Calculated properties

Crystal	Symmetry	Case	Method	Remark	Result
In3Ag5	Amm2, no. 38	-	vdW-DF-cx	doubtful: it includes the strain energy of another functional's geometry	formation enthalpy -0.03 eV per atom
Sc2TiRu3Si3	Cm, no. 8	Sb dopant on a Si site (next to 3 Ru, 4 Sc and 2 Ti), substituted fraction x = 1/9	HLE17	-	mean density of states in a window of roughly ±0.4 eV centred on EF 0.489 states/eV per atom